Ge2W3O13 (space group P1)
functional: DFT (r2SCAN)
mass density: 5.61 g cm⁻³
formation energy ΔEcp relative to the most competing phases: 76 meV atom⁻¹
cohesive energy Ec: 5.88 eV/atom

LaAsO (space group Cmcm)
functional: DFT (r2SCAN)
mass density: 6.28 g cm⁻³
formation energy ΔEcp relative to the most competing phases: 1 meV atom⁻¹
cohesive energy Ec: 5.75 eV/atom
N(EF): 0.14 per eV per atom

rock-salt TiN
functional: DFT (r2SCAN)
mass density: 5.42 g cm⁻³
formation energy ΔEcp relative to the most competing phases: -66 meV atom⁻¹
cohesive energy Ec: 6.67 eV/atom
N(EF): 0.41 per eV per atom
expt.: density 5.44 g/cm³ (NaCl type), cohesive energy 6.6 eV per atom (NaCl type)

Pb2Be4O7 (space group P63mc)
functional: DFT (r2SCAN)
mass density: 7.38 g cm⁻³
formation energy ΔEcp relative to the most competing phases: 32 meV atom⁻¹
cohesive energy Ec: 5.36 eV/atom

Mg8Ni3O12 (space group P3112)
functional: r2SCAN+U
mass density: 4.28 g cm⁻³
formation energy ΔEcp relative to the most competing phases: 67 meV atom⁻¹

Ag4AsPSe6 (space group Cm)
functional: DFT (r2SCAN)
mass density: 5.62 g cm⁻³
formation energy ΔEcp relative to the most competing phases: 28 meV atom⁻¹
cohesive energy Ec: 2.87 eV/atom

BeP2N4 (space group R-3)
functional: DFT (r2SCAN)
mass density: 3.25 g cm⁻³
formation energy ΔEcp relative to the most competing phases: -111 meV atom⁻¹
cohesive energy Ec: 5.10 eV/atom

ordered Hf0.2Ti0.8N (space group I4/m)
functional: DFT (r2SCAN)
mass density: 7.32 g cm⁻³
formation energy ΔEcp relative to the most competing phases: 24 meV atom⁻¹
cohesive energy Ec: 6.82 eV/atom
N(EF): 0.43 per eV per atom